Task: estimate the DFT (r2SCAN) result for an O atom (bonded to 3 In and 1 Zn; 3.56 Å from the defect) at interstitial H (charge -1; as a hydroxyl; nearest metals Ga at 2.6 Å, Zn at 2.6 Å, Zn at 2.7 Å, In at 3.0 Å and Ga at 3.2 Å) in amorphous InGaZnO4 (remark: not checked against measurements; a learned potential made the glass; it may ionize in a larger cell; metals trap two of the electrons, and in HSE06 such forms are almost never as stable as charge +1; includes a lasting rearrangement of the glass; without the cell's charged background, about 0.2 eV higher per unit of positive charge; with the core hole its sign may differ).
Answer: initial-state O 1s core-level binding energy shift relative to the O average in the defect-free film -0.56 eV and ΔE$_B$(O 1s, initial state) with respect to the same site in the defect-free cell -0.26 eV

Task: estimate the hybrid DFT (HSE06) result for Al on Ta's site in B-Ta2O5 [C2/c] (remark: a charge may not be stable; the host's gap is unsure).
Answer: trap level E$_t$ − E$_v$ (0/-) 1.19 eV, trap depth E$_c$ − E$_t$ (0/-) 3.57 eV, trap level E$_t$ − E$_v$ (-/2-) 1.26 eV and trap depth E$_c$ − E$_t$ (-/2-) 3.50 eV

Q: What does RPBE give for a-HfO$_2$/a-In$_2$O$_3$ interface with a nearby oxygen vacancy (0.7 Å into the amorphous HfO2 from interface 2, total charge 0, reaction: the O vacancy + H2 → 2 H on its cations) (remark: one path at one site in one model; the H2 is bound to the site; more than one step, with one saddle converged; not checked against measurements)?
A: The activation energy for the reverse reaction, E$_a$,r is 0.80 eV.

Q: What does ωB97X-V give for the gas-phase abstraction Ni(dmap)2 + OH → Ni(CH3N(CH3)CHCH(CH3)O)(dmap) + H2O (dmap: 1-dimethylamino-2-propoxide) (remark: spin-contaminated)?
A: The Hirshfeld charge q(Ni) in the first product is 0.25 e.